DFT results

r²SCAN-D4//ωB97X-D3(BJ) predicts that the gas-phase dissociative ionization e⁻ + Ga(vinyl)3 → Ga(vinyl)2⁺ + C2H3 + 2 e⁻ (remark: not checked against measurements) has a thermochemical threshold energy at 0 K of 9.48 eV. transition-state theory on HSE06-D3(BJ)//r²SCAN+rVV10 predicts that the reaction RuO4 → RuO4* (in which the surface's Si-N bond parts) at a full inhibitor layer of methanesulfonic acid (bound by MeSO3H + NH2* → CH3SO3* + NH3; 3.4 per nm²) on amorphous Si3N4 with surface densities of 4.3 NH2 and 4.3 NH per nm² (supercell area 1.16 nm², p_gas = 10 Pa) (remark: not checked against measurements; a structure isn't fully relaxed; from a constrained structure, not a true saddle; its edge-sharing tetrahedra may be unusually reactive; its electronic state is in doubt; one patch of a glass that a learned potential made; other bonds change too; the final products' energy is unknown; the slab has a lower form; with estimated vibrations) has a log10 of the net rate per site in s⁻¹, ignoring competing reactions (150 °C) of -45.9, a log10 of the net rate per site in s⁻¹, ignoring competing reactions (250 °C) of -37.0 and a log10 of the net rate per site in s⁻¹, ignoring competing reactions (350 °C) of -30.9. LC-ωPBE-D3(BJ)/SMD//B3LYP-D4 predicts that Si–N bond cleavage in Si(OH)3-NHCH3 (a cluster model of SiCN) by HF2⁻ in aqueous solution (microsolvated by 3 extra waters, 1 mol/L etchant, associative route) (remark: this method missed its lab check) has a Gibbs energy of the reactant complex relative to the separated reactants (25 °C) of -1.6 kJ/mol, a Gibbs energy of the first transition state relative to the separated reactants (Si-F forms, 25 °C) of 26.9 kJ/mol, a Gibbs energy of the intermediate relative to the separated reactants (adduct, 25 °C) of -29.2 kJ/mol, a Gibbs energy of the second transition state relative to the separated reactants (Si-N breaks, 25 °C) of -12.9 kJ/mol and a Gibbs energy of the product complex relative to the separated reactants (25 °C) of -47.9 kJ/mol. r²SCAN+rVV10 gives a full inhibitor layer of butanethiol (bound by BuSH → C4H9S* + H*) on bare amorphous HfO2 surface (supercell area 1.19 nm², surface density 0.8 molecules per nm²) (remark: one more molecule would fit; one patch of a glass that a learned potential made) a highest occupied level of the slab (relative to vacuum) of -5.82 eV and a lowest unoccupied level of the slab (relative to vacuum) of -2.50 eV. r2SCAN predicts that the noncentrosymmetric orthorhombic Pca2₁ polymorph of Hf0.5Zr0.5O2 (all stresses relaxed to zero, one SQS model Hf16Zr16O64, homogeneous (not domain-wall) switching with polar and spacer layers swapped) (remark: the same calculation in r2SCAN+rVV10 missed its lab check; another path to the same state is lower; real films switch at far lower fields) has an intrinsic coercive field from the path's steepest slope (forward) of 14.0 MV/cm and an intrinsic coercive field from the path's steepest slope (backward) of 13.8 MV/cm. rev-vdW-DF2 gives an adlayer of atomic N on N-terminated ε-TaN(10-11) (surface cell area 1.12 nm²) (remark: not checked against measurements) a mean formation energy per adsorbate (0.9 per nm², against N2(g)) of -1.55 eV, a mean formation energy per adsorbate (3.6 per nm², against N2(g)) of -1.49 eV and a mean formation energy per adsorbate (4.5 per nm², against N2(g)) of -1.16 eV. B2GP-PLYP-D3(BJ)//ωB97X-D3(BJ) predicts that the gas-phase dissociative electron attachment e⁻ + WO(NMe2) → WO + NMe2⁻ (remark: not checked against measurements; a ground state's spin is unsure) has a thermochemical threshold energy at 0 K of 3.13 eV. r2SCAN gives an In atom (bonded to 6 O; to 5 O without the defect; 2.63 Å from the defect) at an O vacancy holding two H (charge +2; as one H on metal and a hydroxyl; the missing O was bonded to 2 Ga and 1 Zn; nearest metals Ga at 1.8 Å, Zn at 1.9 Å, Ga at 2.0 Å, Ga at 3.2 Å and Ga at 3.4 Å) in amorphous In-Ga-Zn-O (In:Ga:Zn = 1:1:4) (remark: such values missed their lab check, which had only other elements; a learned potential made the glass; the sign means little, as η is near 1) a quadrupole coupling C_Q of ¹¹⁵In of -160 MHz and a field-gradient asymmetry η of 0.97. transition-state theory on rev-vdW-DF2//r²SCAN+rVV10 gives the reaction [CH2O]* + HfCp(NMe2)3 → NMe2* + [CH2O]Hf(C5H5)(NMe2)2* (HfCp(NMe2)3 = (cyclopentadienyl)tris(dimethylamido)hafnium) at a full inhibitor layer of trimethoxy(propyl)silane (bound by Si(nPr)(OMe)3 → SiC5H13O2* + CH2O* + ½ H2; 2.0 per nm²) on bare tungsten(110) (supercell area 1.48 nm², p_gas = 10 Pa) (remark: not checked against measurements; from a constrained structure, not a true saddle; with estimated vibrations) a log10 of the rate constant of the reaction from the adsorbed state in s⁻¹ (250 °C) of -20.6. transition-state theory on CCSD(T)//PBE0-D3(BJ) with Lindemann falloff gives the gas-phase reaction BH2I → BI + H2 (remark: the same calculation in ωB97M-V missed its lab check on main-group rates) a log10 of the rate constant in s⁻¹ (300 °C, in 100 Pa of N2) of -21.1. r²SCAN with half a core hole gives an O atom (neighbours Ga at 1.86 Å (which has 4 O), Zn at 1.99 Å (4 O), In at 2.17 Å (4 O), Zn at 2.21 Å (5 O); 3.74 Å from the defect) at an O vacancy (charge 0; the missing O was bonded to 2 In and 2 Zn; nearest metals Zn at 1.7 Å, In at 1.8 Å, In at 2.5 Å, Zn at 2.6 Å and Zn at 3.5 Å) in amorphous In-Ga-Zn-O (In:Ga:Zn = 1:1:2) (spectrum broadened by 1 eV, photon energies calibrated using the experimental ZnO peak) (remark: not checked against measurements; a learned potential made the glass) a peak cross-section of the O K-edge absorption (the only peak) of 1.36 Mb. r2SCAN predicts that oxygen-vacancy–fluorine complex near the interface of an amorphous Al2O3 film on amorphous InGaZnO4 (at a depth of 1.6 Å in amorphous InGaZnO4 from interface 2) (remark: one site in one model; includes a wider rearrangement of the stack; not checked against measurements) has a binding energy (positive if bound) relative to a free F atom (charge +1 before and after) of 5.79 eV. HSE06 on r²SCAN geometries predicts that a single Mg impurity in hydrogenated a-SiC with 42% H (total cell charge 0, mean over cells of the lowest-energy site) (remark: not checked against measurements; the glass is a bond-switching model) has a solution energy (against a free Mg atom) of -0.41 eV. r2SCAN predicts that the coherent twin boundary on (111) in AlSb (space group F-43m) (a rotation twin, under 2% tensile biaxial strain in the plane) (remark: not checked against measurements) has a fault energy of 19.0 mJ/m². r²SCAN-D4//ωB97X-D3(BJ) gives the dissociation of an isolated PdO(OH) molecule into Pd(OH) and O⁻ upon capture of a free electron (remark: not checked against measurements) a thermochemical threshold energy at 0 K of 2.00 eV. PBE0-D3(BJ) on r²SCAN+rVV10 geometries gives the reaction Si-O + H2O → Si-OH + H-O of one molecule with one Si-O bond in amorphous-phase Si2N2O (on average for 3 bonds taken as representative) (remark: the same calculation in r2SCAN+rVV10 missed its lab check on reaction energies; a learned potential made the glass; at some sites the attacked bond doesn't fully break) a reaction energy (from the free gas and the empty glass, negative if favourable) of 1.35 eV. harmonic transition-state theory on rev-vdW-DF2 gives the formation of CH2* and CHC* from CH2CHC* on the Co/Si-terminated (100) facet of CoSi already carrying 15.4 Si adatoms per nm² (surface cell area 1.17 nm²) (remark: this method missed its lab check on clean surfaces' barriers; the barrier may be too high, as the path starts above the reactants' lowest state) a log10 of the forward rate constant in s⁻¹ (200 °C) of -13.7, a log10 of the forward rate constant in s⁻¹ (300 °C) of -9.2 and a log10 of the forward rate constant in s⁻¹ (400 °C) of -6.0. one-shot HSE06 on r²SCAN+rVV10 orbitals and geometries predicts that a freestanding (100)-oriented film of θ-phase Al2O3 (C2/m, 6 cation layers thick) (2×1 slab supercell, top and bottom each binding 1 H2O per 33 Å² cell, (hkl) in the 11.8 × 2.9 × 5.6 Å setting) (remark: not checked against measurements; sensitive to the arrangement of H; the k-mesh can miss a band edge) has an electron affinity (from the bulk band edge, mean of both faces) of 0.04 eV. harmonic transition-state theory on optB88-vdW//rev-vdW-DF2 gives the reaction CH3CHCHC* → CH2CHCHC* + H* on Mo(110) (remark: the same calculation in rev-vdW-DF2 missed its lab check on barriers) a log10 of the forward rate constant in s⁻¹ (200 °C) of 8.2, a log10 of the forward rate constant in s⁻¹ (300 °C) of 9.0, a log10 of the forward rate constant in s⁻¹ (400 °C) of 9.6 and a log10 of the backward rate constant in s⁻¹ (300 °C, per site at unit coverages) of 3.6. r2SCAN gives Ga on Si's site next to interstitial H in alpha-quartz SiO2 (space group P3221) (net spin 1 μB at charge +1 and 0 μB at charge 0) (remark: one charge would lose its carrier to a band; depends on the cell's size; such energies were too low in their lab check) a vertical emission energy if radiative (electron capture at charge +1) of 6.31 eV and a vertical photoionization energy (hole release from charge +1) of 0.29 eV. optB88-vdW//rev-vdW-DF2 gives SiF4* dissociation to SiF3* + F* on Si-terminated RhSi(011), a MnP-type structure indexed with b < a < c (remark: the same calculation in rev-vdW-DF2 missed its lab check) an activation barrier from the adsorbed reactant of 0.74 eV and an energy of the transition state relative to the gas-phase reactant of 0.42 eV. DD-PBE0 on r²SCAN+rVV10 geometries predicts that Al-substituted rutile TiO2 with interstitial hydrogen (8-f.u. supercell, 1 Al_Ti, 1 H_i) (most stable configuration found, (110)-oriented film, -2% in-plane biaxial strain, P1 symmetry) (remark: not checked against measurements) has a calculated band gap of 3.7 eV. ωB97M-V/SMD//B3LYP-D4 with no outer waters predicts that the aqueous conversion of [In(C6H5O7)(OH)(H2O)2]⁻ (distorted octahedral, singlet, ligand bound by 1 alcohol OH and 2 carboxyl O, protonated at coordinated alcohol O) to [In(C6H5O7)(OH)(H2O)]⁻ (trigonal bipyramidal, singlet, ligand bound by 1 alcohol O and 2 carboxyl O, protonated at carboxyl O) (balanced by liquid water; ligand, in any protonation state: citrate) (remark: not checked against measurements) has a standard Gibbs energy change at 25 °C of 15.1 kJ/mol. r²SCAN-D4//ωB97X-D3(BJ) predicts that the gas-phase ion-pair formation e⁻ + InCl3(NHMe2) → InCl3⁻ + HNMe2⁺ + e⁻ (remark: not checked against measurements) has a thermochemical threshold energy at 0 K of 6.91 eV. PBE0-D3(BJ)//ωB97X-D3(BJ) gives the gas-phase dissociative ionization e⁻ + SiF3(dmp) → SiF3⁺ + dmp + 2 e⁻ (dmp: 3-dimethylaminopropyl) (remark: not checked against measurements) a thermochemical threshold energy at 0 K of 13.46 eV. r²SCAN-D4//ωB97X-D3(BJ) gives the gas-phase dissociative ionization e⁻ + GaMe2I → GaMe2⁺ + I + 2 e⁻ (remark: not checked against measurements) a thermochemical threshold energy at 0 K of 9.42 eV. optB88-vdW//r²SCAN+rVV10 predicts that the reaction O-H* + Ru(dmbd)(CO)3 → O-Ru(CO)3(dmbd·H)* (Ru(dmbd)(CO)3 = tricarbonyl(2,3-dimethylbutadiene)ruthenium) on monoclinic ZrO2(-111), hydroxylated (4.5 bridging OH per nm²) (1.33 nm² supercell) (remark: r2SCAN+rVV10 missed its lab check on barriers; a higher saddle may lie on the way; a lower path may exist) has an activation barrier (from the adsorbed state) of 1.52 eV and a transition-state energy (relative to the separated reactants) of 0.53 eV. r²SCAN+rVV10 predicts that charge-compensated La/Ge co-doped polar orthorhombic Hf0.5Zr0.5O2 (Pca2_1) with La on 12.5% and Ge on 6.25% of cation sites and vacancies on 3.12% of O sites (zero stress, one Hf13Zr13La4Ge2O62 special quasirandom structure (SQS)) (remark: not checked against measurements) has a Hill bulk modulus of 184 GPa and a Hill shear modulus of 74 GPa. CCSD(T)//ωB97X-D3(BJ) gives the gas-phase electron-impact dissociative ionization CHClI2 + e⁻ → Cl⁺ + CHI2 + 2e⁻ a thermochemical threshold energy at 0 K of 15.97 eV. r2SCAN gives the recoil ejection of Pd from the surface of bare Pd(110) (kick along the outward normal to the Pd atom, which has 7 Pd-Pd bonds to the surface and is outermost, 0.86 nm² cell at 0 K) a mean length of its Pd-Pd bonds to the surface (before the kick) of 2.71 Å, a Bader charge of the kicked Pd (before the kick) of -0.02 e and a mean Bader charge of the Pd bonded to it (before the kick) of 0.00 e. LAK on r²SCAN geometries gives an O atom (bonded to 1 In and 2 Ga; 3.32 Å from the defect) at interstitial H (charge -1; as a hydroxyl; nearest metals Ga at 2.5 Å, In at 2.6 Å, Ga at 2.7 Å, Ga at 3.0 Å and Ga at 3.1 Å) in amorphous In-Ga oxide (In:Ga = 1:5) (remark: such values missed their lab check; a learned potential made the glass; metals trap two of the electrons, and in HSE06 such forms are almost never as stable as charge +1) a quadrupole coupling C_Q of ¹⁷O of 4.15 MHz. rev-vdW-DF2 predicts that a fully strained (unrelaxed in-plane) epitaxial Cu layer on Ir(111) (remark: the same calculation in r2SCAN+rVV10 missed its lab check on wetting) has an energy per atom to add monolayer 1 from the unstrained bulk metal (negative if it wets) of -0.21 eV, an energy per atom to add monolayer 2 from the unstrained bulk metal of -0.02 eV, an energy per atom to add monolayer 3 from the unstrained bulk metal of 0.06 eV, a change in surface energy from the first monolayer, against the bulk metal of -0.53 J/m², a binding energy per atom of the first monolayer against free atoms (positive if bound) of 3.81 eV and an energy per atom to bury the first monolayer under the substrate's top layer of 0.39 eV.